Relaxed structures from a DFT study of the N-terminated rock-salt TaN(111) / CsCl-type RuAl(110) junction

They can include metastable forms and reference structures, such as a clean host or a free molecule. Learned potentials proposed many of the starting structures, and made any amorphous part.

The stack (Al40N48Ru40Ta48), relaxed in r2SCAN under constraints:
176
Lattice="6.0919 0 0 0 16.5144 0 0 0 32" pbc="T T F"
Ta 1.523 0.678 6.5
Ta 4.569 0.678 6.5
Ta 0 3.43 6.5
Ta 3.046 3.43 6.5
Ta 1.523 6.182 6.5
Ta 4.569 6.182 6.5
Ta 0 8.935 6.5
Ta 3.046 8.935 6.5
Ta 1.523 11.687 6.5
Ta 4.569 11.687 6.5
Ta 0 14.44 6.5
Ta 3.046 14.44 6.5
N 0 1.625 7.767
N 3.046 1.625 7.767
N 1.523 4.377 7.767
N 4.569 4.377 7.767
N 0 7.13 7.767
N 3.046 7.13 7.767
N 1.523 9.882 7.767
N 4.569 9.882 7.767
N 0 12.635 7.767
N 3.046 12.635 7.767
N 1.523 15.387 7.767
N 4.569 15.387 7.767
Ta 1.523 2.573 9.034
Ta 4.569 2.573 9.034
Ta 0 5.325 9.034
Ta 3.046 5.325 9.034
Ta 1.523 8.077 9.034
Ta 4.569 8.077 9.034
Ta 0 10.83 9.034
Ta 3.046 10.83 9.034
Ta 1.523 13.582 9.034
Ta 4.569 13.582 9.034
Ta 0 16.335 9.034
Ta 3.046 16.335 9.034
N 0.004 3.606 10.186
N 1.543 6.27 10.248
N 1.524 11.822 10.173
N 1.483 0.561 10.321
N 4.615 0.59 10.299
N 3.062 3.688 10.3
N 4.528 6.319 10.298
N 0.053 8.873 10.323
N 2.976 8.876 10.325
N 4.557 11.912 10.317
N 3.064 14.541 10.298
N 6.069 14.521 10.288
Ta 3.041 1.735 11.277
Ta 0.012 1.824 11.431
Ta 4.556 9.963 11.36
Ta 1.384 4.451 11.648
Ta 4.75 4.481 11.643
Ta 1.496 10.12 11.559
Ta 0.14 12.675 11.646
Ta 2.878 12.695 11.646
Ta 0.033 7.137 11.678
Ta 1.501 15.306 11.711
Ta 2.921 7.15 11.768
Ta 4.589 15.393 11.759
N 3.016 0.015 12.722
N 1.571 2.557 12.692
N 4.538 2.568 12.683
N 3.072 5.198 12.74
N 0.039 0.027 12.75
N 3.066 10.83 12.762
N 6.036 10.824 12.781
N 4.555 13.439 12.771
N 4.536 8.232 12.876
N 1.475 8.31 12.926
N 1.503 13.357 13.128
N 0.031 4.739 13.274
Ta 4.651 6.173 13.939
Ta 1.496 6.194 13.976
Ta 3.042 14.607 14.006
Ta 6.066 14.605 14.019
Ta 4.568 0.694 14.126
Ta 3.057 3.489 14.058
Ta 4.549 11.679 14.063
Ta 1.527 0.703 14.166
Ta 3.009 8.804 14.416
Ta 6.077 8.806 14.438
N 3.048 1.711 15.125
Ta 0.011 3.58 15.067
N 6.088 1.616 15.211
N 1.752 4.478 15.192
N 4.373 4.491 15.189
N 3.086 6.967 15.223
N 1.498 9.933 15.244
N 4.537 9.951 15.189
N 3.256 12.863 15.193
N 5.836 12.86 15.198
N 1.517 15.486 15.199
N 4.552 15.523 15.195
N 0.016 6.927 15.299
Ta 1.501 11.964 15.254
Ru 1.449 8.515 16.911
Ru 4.499 8.574 16.868
Ru 4.535 12.496 16.867
Al 3.009 1.998 17.115
Al 3.02 6.305 17.091
Ru 1.495 16.378 17.128
Ru 4.547 16.402 17.105
Ru 1.523 4.162 17.209
Ru 4.538 4.157 17.209
Al 6.059 6.291 17.153
Al 6.081 1.983 17.285
Al 3.043 14.467 17.442
Al 6.03 14.461 17.446
Al 2.992 10.43 17.451
Al 6.047 10.437 17.455
Ru 1.488 12.452 17.547
Ru 4.516 2.116 19.237
Ru 1.489 6.308 19.167
Ru 4.535 6.307 19.158
Al 3.026 0.069 19.274
Al 6.051 0.076 19.298
Ru 1.518 2.106 19.258
Al 6.065 4.202 19.338
Al 3.015 8.306 19.263
Al 6.046 8.309 19.261
Al 3.014 4.209 19.362
Ru 1.483 10.337 19.401
Ru 4.527 10.372 19.357
Ru 1.491 14.533 19.434
Ru 4.535 14.515 19.418
Al 3.085 12.441 19.477
Al 5.979 12.44 19.479
Ru 1.492 0.083 21.438
Ru 4.534 0.078 21.435
Al 3.023 2.142 21.411
Al 6.051 2.138 21.392
Ru 1.487 4.205 21.425
Ru 4.541 4.209 21.42
Al 3.015 6.259 21.375
Al 6.056 6.259 21.371
Ru 1.488 8.294 21.422
Ru 4.534 8.3 21.413
Al 3.016 10.358 21.48
Al 6.05 10.358 21.48
Ru 1.487 12.432 21.458
Ru 4.534 12.436 21.498
Al 3.015 14.517 21.497
Al 6.056 14.519 21.497
Al 3.012 0.06 23.535
Al 6.058 0.06 23.535
Ru 1.489 2.125 23.535
Ru 4.535 2.125 23.535
Al 3.012 4.189 23.535
Al 6.058 4.189 23.535
Ru 1.489 6.253 23.535
Ru 4.535 6.253 23.535
Al 3.012 8.318 23.535
Al 6.058 8.318 23.535
Ru 1.489 10.382 23.535
Ru 4.535 10.382 23.535
Al 3.012 12.446 23.535
Al 6.058 12.446 23.535
Ru 1.489 14.51 23.535
Ru 4.535 14.51 23.535
Ru 1.489 0.06 25.64
Ru 4.535 0.06 25.64
Al 3.012 2.125 25.64
Al 6.058 2.125 25.64
Ru 1.489 4.189 25.64
Ru 4.535 4.189 25.64
Al 3.012 6.253 25.64
Al 6.058 6.253 25.64
Ru 1.489 8.318 25.64
Ru 4.535 8.318 25.64
Al 3.012 10.382 25.64
Al 6.058 10.382 25.64
Ru 1.489 12.446 25.64
Ru 4.535 12.446 25.64
Al 3.012 14.51 25.64
Al 6.058 14.51 25.64

The stack (Al40N48Ru40Ta48), relaxed in r2SCAN under constraints:
176
Lattice="6.0919 0 0 0 16.5144 0 0 0 32" pbc="T T F"
Ta 1.523 0.678 6.5
Ta 4.569 0.678 6.5
Ta 0 3.43 6.5
Ta 3.046 3.43 6.5
Ta 1.523 6.182 6.5
Ta 4.569 6.182 6.5
Ta 0 8.935 6.5
Ta 3.046 8.935 6.5
Ta 1.523 11.687 6.5
Ta 4.569 11.687 6.5
Ta 0 14.44 6.5
Ta 3.046 14.44 6.5
N 0 1.625 7.767
N 3.046 1.625 7.767
N 1.523 4.377 7.767
N 4.569 4.377 7.767
N 0 7.13 7.767
N 3.046 7.13 7.767
N 1.523 9.882 7.767
N 4.569 9.882 7.767
N 0 12.635 7.767
N 3.046 12.635 7.767
N 1.523 15.387 7.767
N 4.569 15.387 7.767
Ta 1.523 2.573 9.034
Ta 4.569 2.573 9.034
Ta 0 5.325 9.034
Ta 3.046 5.325 9.034
Ta 1.523 8.077 9.034
Ta 4.569 8.077 9.034
Ta 0 10.83 9.034
Ta 3.046 10.83 9.034
Ta 1.523 13.582 9.034
Ta 4.569 13.582 9.034
Ta 0 16.335 9.034
Ta 3.046 16.335 9.034
N 0.069 3.562 10.172
N 1.451 11.818 10.174
N 4.597 0.557 10.313
N 1.423 0.689 10.283
N 2.982 3.642 10.272
N 1.553 6.276 10.342
N 4.513 6.273 10.305
N 3.017 8.814 10.313
N 0.105 8.957 10.281
N 4.637 11.896 10.273
N 3.101 14.538 10.306
N 6.065 14.531 10.344
Ta 3.033 1.736 11.294
Ta 4.581 9.99 11.295
Ta 5.966 1.828 11.482
Ta 4.656 4.354 11.535
Ta 1.656 10.086 11.487
Ta 2.964 12.611 11.53
Ta 6.009 7.175 11.631
Ta 1.603 15.427 11.643
Ta 1.344 4.398 11.727
Ta 0.181 12.653 11.731
Ta 3.104 7.077 11.842
Ta 4.515 15.334 11.843
N 1.539 2.571 12.652
N 4.44 2.585 12.707
N 1.588 8.251 12.715
N 3.178 10.842 12.71
N 6.078 10.826 12.651
N 6.028 16.508 12.715
N 3.039 0.036 12.8
N 3.042 5.208 12.828
N 0.008 5.343 12.824
N 4.58 8.292 12.8
N 4.575 13.465 12.829
N 1.517 13.595 12.826
Ta 4.664 6.249 13.979
Ta 2.951 14.51 13.98
Ta 1.475 0.69 14.116
Ta 0.052 8.947 14.117
Ta 3.147 3.566 14.232
Ta 4.467 11.824 14.235
Ta 4.48 0.586 14.281
Ta 3.138 8.842 14.28
N 3.003 1.731 15.048
N 4.615 9.988 15.048
N 6.047 1.581 15.095
N 0.102 7.25 15.066
N 1.571 9.837 15.096
N 1.421 15.508 15.066
N 4.641 4.372 15.155
N 2.974 12.628 15.157
N 1.622 4.402 15.315
N 5.995 12.659 15.316
N 3.287 7.233 15.429
N 4.33 15.489 15.427
Ta 0.062 3.336 15.92
Ta 1.604 6.313 15.887
Ta 1.461 11.591 15.923
Ta 6.013 14.571 15.889
Ru 3.727 6.926 17.931
Ru 3.862 15.182 17.937
Ru 3.754 2.771 18.086
Ru 0.677 6.865 18.115
Ru 3.833 11.033 18.085
Ru 0.816 15.122 18.126
Al 2.296 0.709 18.211
Al 5.342 0.716 18.205
Ru 0.722 2.793 18.246
Al 2.244 8.975 18.202
Al 5.291 8.97 18.21
Ru 0.773 11.054 18.245
Al 2.274 4.82 18.282
Al 5.234 4.869 18.255
Al 2.353 13.129 18.259
Al 5.312 13.08 18.286
Al 2.286 6.905 20.196
Ru 3.766 8.96 20.249
Al 5.298 15.163 20.201
Ru 0.754 0.702 20.285
Ru 3.82 0.703 20.251
Al 2.332 2.772 20.301
Al 5.248 2.786 20.27
Ru 0.727 4.852 20.277
Ru 3.778 4.859 20.287
Al 5.238 6.914 20.266
Ru 0.741 8.959 20.283
Al 2.338 11.042 20.269
Al 5.255 11.028 20.302
Ru 0.768 13.108 20.281
Ru 3.808 13.115 20.29
Al 2.351 15.171 20.269
Ru 0.743 2.771 22.349
Ru 0.743 6.916 22.339
Ru 0.752 11.027 22.35
Ru 0.752 15.173 22.341
Al 2.296 0.712 22.375
Al 5.301 0.714 22.377
Ru 3.794 2.782 22.384
Al 2.262 4.843 22.379
Al 5.309 4.846 22.384
Ru 3.776 6.905 22.368
Al 2.285 8.971 22.376
Al 5.291 8.968 22.374
Ru 3.792 11.038 22.384
Al 2.279 13.103 22.385
Al 5.323 13.099 22.381
Ru 3.81 15.162 22.37
Ru 0.747 0.714 24.464
Ru 3.793 0.714 24.464
Al 2.27 2.778 24.464
Al 5.316 2.778 24.464
Ru 0.747 4.843 24.464
Ru 3.793 4.843 24.464
Al 2.27 6.907 24.464
Al 5.316 6.907 24.464
Ru 0.747 8.971 24.464
Ru 3.793 8.971 24.464
Al 2.27 11.035 24.464
Al 5.316 11.035 24.464
Ru 0.747 13.1 24.464
Ru 3.793 13.1 24.464
Al 2.27 15.164 24.464
Al 5.316 15.164 24.464
Al 2.27 0.714 26.57
Al 5.316 0.714 26.57
Ru 0.747 2.778 26.57
Ru 3.793 2.778 26.57
Al 2.27 4.843 26.57
Al 5.316 4.843 26.57
Ru 0.747 6.907 26.57
Ru 3.793 6.907 26.57
Al 2.27 8.971 26.57
Al 5.316 8.971 26.57
Ru 0.747 11.035 26.57
Ru 3.793 11.035 26.57
Al 2.27 13.1 26.57
Al 5.316 13.1 26.57
Ru 0.747 15.164 26.57
Ru 3.793 15.164 26.57

The stack (Al40N48Ru40Ta48), relaxed in r2SCAN under constraints:
176
Lattice="6.0919 0 0 0 16.5144 0 0 0 32" pbc="T T F"
Ta 1.523 0.678 6.5
Ta 4.569 0.678 6.5
Ta 0 3.43 6.5
Ta 3.046 3.43 6.5
Ta 1.523 6.182 6.5
Ta 4.569 6.182 6.5
Ta 0 8.935 6.5
Ta 3.046 8.935 6.5
Ta 1.523 11.687 6.5
Ta 4.569 11.687 6.5
Ta 0 14.44 6.5
Ta 3.046 14.44 6.5
N 0 1.625 7.767
N 3.046 1.625 7.767
N 1.523 4.377 7.767
N 4.569 4.377 7.767
N 0 7.13 7.767
N 3.046 7.13 7.767
N 1.523 9.882 7.767
N 4.569 9.882 7.767
N 0 12.635 7.767
N 3.046 12.635 7.767
N 1.523 15.387 7.767
N 4.569 15.387 7.767
Ta 1.523 2.573 9.034
Ta 4.569 2.573 9.034
Ta 0 5.325 9.034
Ta 3.046 5.325 9.034
Ta 1.523 8.077 9.034
Ta 4.569 8.077 9.034
Ta 0 10.83 9.034
Ta 3.046 10.83 9.034
Ta 1.523 13.582 9.034
Ta 4.569 13.582 9.034
Ta 0 16.335 9.034
Ta 3.046 16.335 9.034
N 1.513 0.506 10.313
N 4.566 0.504 10.311
N 0.026 3.655 10.299
N 3.021 3.655 10.301
N 1.53 6.307 10.284
N 4.578 6.314 10.289
N 0.012 8.762 10.314
N 3.049 8.761 10.311
N 1.497 11.912 10.298
N 4.594 11.912 10.301
N 3.041 14.57 10.288
N 6.088 14.565 10.284
Ta 3.037 1.663 11.339
Ta 6.076 1.673 11.344
Ta 1.542 9.93 11.344
Ta 4.581 9.919 11.338
Ta 4.57 4.128 11.747
Ta 3.047 12.385 11.747
Ta 1.521 4.142 11.798
Ta 3.049 7.049 11.826
Ta 0.04 7.055 11.83
Ta 0.005 12.398 11.797
Ta 1.493 15.312 11.829
Ta 4.573 15.306 11.826
N 3.05 5.284 12.571
N 6.086 5.287 12.57
N 1.53 13.544 12.571
N 4.566 13.541 12.57
N 1.51 2.404 12.684
N 4.552 2.411 12.684
N 0.016 10.661 12.684
N 3.067 10.669 12.685
N 1.552 8.175 12.781
N 4.599 8.164 12.754
N 3.022 16.42 12.755
N 6.069 16.43 12.779
Ta 1.475 0.755 14.145
Ta 4.528 0.754 14.128
Ta 0.051 9.014 14.147
Ta 3.09 9.011 14.129
N 3.008 1.686 15.12
N 6.054 1.688 15.127
N 1.566 9.947 15.128
N 4.612 9.945 15.121
N 0.118 7.303 15.175
N 3.164 7.306 15.175
N 1.41 15.562 15.177
N 4.457 15.564 15.177
N 1.523 4.519 15.664
N 4.568 4.519 15.665
N 0 12.778 15.667
N 3.047 12.777 15.668
Ta 1.634 6.413 16.135
Ta 4.678 6.413 16.134
Ta 2.942 14.673 16.138
Ta 5.985 14.673 16.139
Ta 0.004 3.289 16.225
Ta 3.05 3.286 16.22
Ta 4.564 11.547 16.22
Ta 1.518 11.55 16.226
Ru 0.634 6.743 18.424
Ru 3.679 6.743 18.424
Ru 0.917 15.001 18.423
Ru 3.963 15.001 18.423
Al 2.393 0.57 18.522
Al 5.439 0.57 18.522
Ru 0.857 2.635 18.473
Ru 3.903 2.635 18.472
Al 2.204 8.825 18.524
Al 5.249 8.825 18.524
Ru 0.695 10.889 18.478
Ru 3.742 10.89 18.475
Al 2.261 4.705 18.689
Al 5.306 4.705 18.691
Al 2.338 12.961 18.688
Al 5.383 12.96 18.686
Ru 0.816 0.547 20.644
Ru 3.863 0.547 20.644
Ru 0.735 8.802 20.645
Ru 3.78 8.802 20.645
Al 2.33 2.607 20.685
Al 5.375 2.607 20.684
Ru 0.761 4.684 20.697
Ru 3.806 4.684 20.697
Al 2.246 6.755 20.664
Al 5.293 6.755 20.664
Al 2.268 10.865 20.685
Al 5.313 10.864 20.686
Ru 0.79 12.942 20.695
Ru 3.837 12.942 20.696
Al 2.351 15.014 20.662
Al 5.397 15.015 20.662
Al 2.316 0.547 22.767
Al 5.362 0.547 22.766
Ru 0.786 2.608 22.781
Ru 3.833 2.608 22.781
Al 2.293 4.676 22.791
Al 5.339 4.676 22.791
Ru 0.757 6.743 22.776
Ru 3.803 6.743 22.776
Al 2.281 8.804 22.767
Al 5.327 8.804 22.767
Ru 0.765 10.865 22.78
Ru 3.81 10.865 22.78
Al 2.304 12.934 22.79
Al 5.35 12.934 22.79
Ru 0.795 15.001 22.774
Ru 3.841 15.001 22.774
Ru 0.776 0.549 24.873
Ru 3.822 0.549 24.873
Al 2.299 2.613 24.873
Al 5.345 2.613 24.873
Ru 0.776 4.678 24.873
Ru 3.822 4.678 24.873
Al 2.299 6.742 24.873
Al 5.345 6.742 24.873
Ru 0.776 8.806 24.873
Ru 3.822 8.806 24.873
Al 2.299 10.87 24.873
Al 5.345 10.87 24.873
Ru 0.776 12.935 24.873
Ru 3.822 12.935 24.873
Al 2.299 14.999 24.873
Al 5.345 14.999 24.873
Al 2.299 0.549 26.979
Al 5.345 0.549 26.979
Ru 0.776 2.613 26.979
Ru 3.822 2.613 26.979
Al 2.299 4.678 26.979
Al 5.345 4.678 26.979
Ru 0.776 6.742 26.979
Ru 3.822 6.742 26.979
Al 2.299 8.806 26.979
Al 5.345 8.806 26.979
Ru 0.776 10.87 26.979
Ru 3.822 10.87 26.979
Al 2.299 12.935 26.979
Al 5.345 12.935 26.979
Ru 0.776 14.999 26.979
Ru 3.822 14.999 26.979

The stack (Al40N48Ru40Ta48), relaxed in r2SCAN under constraints:
176
Lattice="6.0919 0 0 0 16.5144 0 0 0 32" pbc="T T F"
Ta 1.523 0.678 6.5
Ta 4.569 0.678 6.5
Ta 0 3.43 6.5
Ta 3.046 3.43 6.5
Ta 1.523 6.182 6.5
Ta 4.569 6.182 6.5
Ta 0 8.935 6.5
Ta 3.046 8.935 6.5
Ta 1.523 11.687 6.5
Ta 4.569 11.687 6.5
Ta 0 14.44 6.5
Ta 3.046 14.44 6.5
N 0 1.625 7.767
N 3.046 1.625 7.767
N 1.523 4.377 7.767
N 4.569 4.377 7.767
N 0 7.13 7.767
N 3.046 7.13 7.767
N 1.523 9.882 7.767
N 4.569 9.882 7.767
N 0 12.635 7.767
N 3.046 12.635 7.767
N 1.523 15.387 7.767
N 4.569 15.387 7.767
Ta 1.523 2.573 9.034
Ta 4.569 2.573 9.034
Ta 0 5.325 9.034
Ta 3.046 5.325 9.034
Ta 1.523 8.077 9.034
Ta 4.569 8.077 9.034
Ta 0 10.83 9.034
Ta 3.046 10.83 9.034
Ta 1.523 13.582 9.034
Ta 4.569 13.582 9.034
Ta 0 16.335 9.034
Ta 3.046 16.335 9.034
N 1.52 0.509 10.305
N 4.566 0.509 10.305
N 3.044 3.679 10.308
N 6.091 3.679 10.308
N 1.522 6.3 10.254
N 4.568 6.3 10.254
N 0.001 8.766 10.305
N 3.047 8.766 10.305
N 1.523 11.936 10.308
N 4.57 11.936 10.308
N 3.045 14.557 10.254
N 6.091 14.557 10.254
Ta 3.04 1.673 11.411
Ta 6.086 1.673 11.411
Ta 1.525 9.931 11.411
Ta 4.57 9.931 11.411
Ta 1.521 4.231 11.789
Ta 4.567 4.231 11.788
Ta 0.002 12.489 11.789
Ta 3.048 12.488 11.788
Ta 0.006 7.139 11.877
Ta 3.052 7.139 11.877
Ta 1.517 15.396 11.877
Ta 4.563 15.396 11.877
N 1.518 2.513 12.571
N 4.564 2.514 12.571
N 3.043 5.326 12.592
N 6.089 5.326 12.592
N 1.529 8.098 12.572
N 4.575 8.098 12.572
N 0.003 10.771 12.571
N 3.049 10.771 12.572
N 1.524 13.583 12.592
N 4.57 13.583 12.592
N 3.039 16.356 12.572
N 6.085 16.355 12.572
N 0.21 7.068 15.39
N 3.256 7.068 15.39
N 1.312 15.324 15.389
N 4.358 15.324 15.389
N 2.848 1.531 15.474
N 5.894 1.531 15.474
N 1.721 9.789 15.476
N 4.767 9.789 15.476
N 1.489 4.325 15.659
N 4.535 4.325 15.659
N 0.033 12.584 15.659
N 3.079 12.584 15.659
Ta 1.309 0.589 16.281
Ta 4.355 0.589 16.281
Ta 1.718 6.161 16.283
Ta 4.764 6.161 16.283
Ta 0.214 8.848 16.283
Ta 3.26 8.849 16.283
Ta 2.849 14.419 16.285
Ta 5.895 14.419 16.285
Ta 3.03 3.263 16.414
Ta 6.076 3.263 16.414
Ta 1.538 11.523 16.414
Ta 4.584 11.523 16.415
Ru 0.932 2.282 18.562
Ru 3.978 2.282 18.562
Ru 0.539 6.426 18.58
Ru 3.585 6.426 18.58
Ru 0.595 10.538 18.562
Ru 3.641 10.538 18.562
Ru 0.989 14.681 18.581
Ru 4.035 14.681 18.581
Al 2.481 0.198 18.808
Al 5.527 0.198 18.808
Al 2.093 8.456 18.811
Al 5.139 8.456 18.811
Al 2.211 4.394 18.884
Al 5.257 4.394 18.884
Al 2.363 12.649 18.885
Al 5.409 12.649 18.885
Al 2.336 2.295 20.83
Al 5.382 2.295 20.83
Al 2.203 6.439 20.83
Al 5.249 6.439 20.83
Al 2.237 10.552 20.83
Al 5.283 10.552 20.83
Al 2.371 14.697 20.829
Al 5.417 14.697 20.829
Ru 0.85 0.238 20.85
Ru 3.896 0.238 20.85
Ru 0.733 4.368 20.873
Ru 3.779 4.368 20.873
Ru 0.677 8.494 20.852
Ru 3.723 8.494 20.852
Ru 0.794 12.626 20.873
Ru 3.84 12.626 20.873
Al 2.32 0.237 22.964
Al 5.366 0.237 22.964
Ru 0.781 2.3 22.954
Ru 3.827 2.3 22.954
Al 2.275 4.362 22.976
Al 5.321 4.362 22.976
Ru 0.731 6.428 22.958
Ru 3.777 6.428 22.958
Al 2.253 8.494 22.965
Al 5.299 8.494 22.965
Ru 0.746 10.557 22.953
Ru 3.792 10.557 22.953
Al 2.298 12.62 22.977
Al 5.344 12.62 22.977
Ru 0.796 14.685 22.957
Ru 3.842 14.685 22.957
Ru 0.763 0.237 25.055
Ru 3.809 0.237 25.055
Al 2.286 2.301 25.055
Al 5.332 2.301 25.055
Ru 0.763 4.366 25.055
Ru 3.809 4.366 25.055
Al 2.286 6.43 25.055
Al 5.332 6.43 25.055
Ru 0.763 8.494 25.055
Ru 3.809 8.494 25.055
Al 2.286 10.558 25.055
Al 5.332 10.558 25.055
Ru 0.763 12.623 25.055
Ru 3.809 12.623 25.055
Al 2.286 14.687 25.055
Al 5.332 14.687 25.055
Al 2.286 0.237 27.161
Al 5.332 0.237 27.161
Ru 0.763 2.301 27.161
Ru 3.809 2.301 27.161
Al 2.286 4.366 27.161
Al 5.332 4.366 27.161
Ru 0.763 6.43 27.161
Ru 3.809 6.43 27.161
Al 2.286 8.494 27.161
Al 5.332 8.494 27.161
Ru 0.763 10.558 27.161
Ru 3.809 10.558 27.161
Al 2.286 12.623 27.161
Al 5.332 12.623 27.161
Ru 0.763 14.687 27.161
Ru 3.809 14.687 27.161

The stack (Al40N48Ru40Ta48), relaxed in r2SCAN under constraints:
176
Lattice="6.0919 0 0 0 16.5144 0 0 0 32" pbc="T T F"
Ta 1.523 0.678 6.5
Ta 4.569 0.678 6.5
Ta 0 3.43 6.5
Ta 3.046 3.43 6.5
Ta 1.523 6.182 6.5
Ta 4.569 6.182 6.5
Ta 0 8.935 6.5
Ta 3.046 8.935 6.5
Ta 1.523 11.687 6.5
Ta 4.569 11.687 6.5
Ta 0 14.44 6.5
Ta 3.046 14.44 6.5
N 0 1.625 7.767
N 3.046 1.625 7.767
N 1.523 4.377 7.767
N 4.569 4.377 7.767
N 0 7.13 7.767
N 3.046 7.13 7.767
N 1.523 9.882 7.767
N 4.569 9.882 7.767
N 0 12.635 7.767
N 3.046 12.635 7.767
N 1.523 15.387 7.767
N 4.569 15.387 7.767
Ta 1.523 2.573 9.034
Ta 4.569 2.573 9.034
Ta 0 5.325 9.034
Ta 3.046 5.325 9.034
Ta 1.523 8.077 9.034
Ta 4.569 8.077 9.034
Ta 0 10.83 9.034
Ta 3.046 10.83 9.034
Ta 1.523 13.582 9.034
Ta 4.569 13.582 9.034
Ta 0 16.335 9.034
Ta 3.046 16.335 9.034
N 6.047 3.558 10.153
N 1.565 11.815 10.152
N 4.662 0.619 10.313
N 1.447 0.655 10.28
N 3.086 3.645 10.266
N 1.524 6.242 10.299
N 4.551 6.288 10.337
N 0.076 8.915 10.278
N 2.953 8.876 10.313
N 4.53 11.902 10.266
N 0.003 14.5 10.3
N 3.065 14.544 10.336
Ta 3.062 1.686 11.294
Ta 4.553 9.942 11.295
Ta 0.013 1.893 11.533
Ta 1.512 10.15 11.534
Ta 1.448 4.273 11.568
Ta 0.075 12.527 11.57
Ta 4.744 4.412 11.697
Ta 0.045 7.19 11.717
Ta 2.873 12.665 11.696
Ta 1.48 15.446 11.718
Ta 2.935 7.091 11.76
Ta 4.682 15.346 11.758
N 1.634 2.544 12.721
N 4.503 2.585 12.709
N 4.554 8.208 12.687
N 3.113 10.841 12.713
N 5.982 10.799 12.722
N 3.062 16.467 12.685
N 0.022 0.053 12.818
N 3.048 5.198 12.792
N 0.008 5.322 12.816
N 1.5 8.31 12.819
N 4.567 13.453 12.792
N 1.516 13.577 12.813
Ta 1.469 6.253 13.946
Ta 0.055 14.509 13.944
Ta 4.578 0.664 14.149
Ta 3.039 8.922 14.149
Ta 1.514 0.659 14.226
Ta 0.01 8.916 14.228
Ta 3.061 3.567 14.272
Ta 4.553 11.825 14.275
N 3.057 1.707 15.02
N 4.56 9.965 15.021
N 6.085 1.62 15.136
N 1.518 4.394 15.08
N 3.044 7.221 15.091
N 1.531 9.876 15.138
N 0.006 12.651 15.079
N 4.573 15.477 15.09
N 0.044 7.244 15.271
N 1.481 15.5 15.266
N 4.48 4.359 15.529
N 3.136 12.615 15.536
Ta 0.094 3.375 15.963
Ta 4.518 6.345 15.966
Ta 1.428 11.63 15.966
Ta 3.098 14.603 15.965
Ru 3.803 3.084 18.144
Ru 0.722 7.176 18.107
Ru 3.792 11.344 18.141
Ru 0.779 15.435 18.115
Ru 3.774 7.126 18.213
Ru 3.817 15.384 18.218
Al 2.31 0.993 18.269
Al 5.329 0.999 18.27
Ru 0.765 3.063 18.297
Al 2.24 5.123 18.287
Al 2.264 9.258 18.266
Al 5.283 9.251 18.268
Ru 0.737 11.322 18.296
Al 5.353 13.382 18.289
Al 5.359 5.115 18.455
Al 2.234 13.374 18.456
Ru 0.765 1.012 20.346
Ru 3.81 0.995 20.345
Al 2.21 7.207 20.338
Al 5.35 7.206 20.307
Ru 0.736 9.268 20.343
Ru 3.783 9.252 20.342
Al 2.329 11.322 20.349
Al 2.242 15.463 20.311
Al 5.383 15.464 20.34
Al 2.352 3.066 20.37
Al 5.263 3.066 20.351
Ru 0.768 5.13 20.408
Ru 3.779 5.153 20.379
Al 5.241 11.323 20.37
Ru 0.733 13.386 20.41
Ru 3.814 13.41 20.381
Ru 0.751 3.067 22.436
Ru 3.796 7.207 22.431
Ru 0.749 11.324 22.436
Ru 3.796 15.464 22.433
Al 2.279 1.007 22.458
Al 5.323 1.004 22.458
Ru 3.802 3.069 22.474
Al 2.28 5.137 22.49
Al 5.312 5.135 22.471
Ru 0.739 7.203 22.461
Al 2.27 9.261 22.457
Al 5.314 9.264 22.457
Ru 3.79 11.325 22.473
Al 2.281 13.391 22.472
Al 5.312 13.394 22.491
Ru 0.761 15.46 22.463
Ru 0.75 1.006 24.554
Ru 3.796 1.006 24.554
Al 2.273 3.07 24.554
Al 5.319 3.07 24.554
Ru 0.75 5.134 24.554
Ru 3.796 5.134 24.554
Al 2.273 7.199 24.554
Al 5.319 7.199 24.554
Ru 0.75 9.263 24.554
Ru 3.796 9.263 24.554
Al 2.273 11.327 24.554
Al 5.319 11.327 24.554
Ru 0.75 13.392 24.554
Ru 3.796 13.392 24.554
Al 2.273 15.456 24.554
Al 5.319 15.456 24.554
Al 2.273 1.006 26.66
Al 5.319 1.006 26.66
Ru 0.75 3.07 26.66
Ru 3.796 3.07 26.66
Al 2.273 5.134 26.66
Al 5.319 5.134 26.66
Ru 0.75 7.199 26.66
Ru 3.796 7.199 26.66
Al 2.273 9.263 26.66
Al 5.319 9.263 26.66
Ru 0.75 11.327 26.66
Ru 3.796 11.327 26.66
Al 2.273 13.392 26.66
Al 5.319 13.392 26.66
Ru 0.75 15.456 26.66
Ru 3.796 15.456 26.66
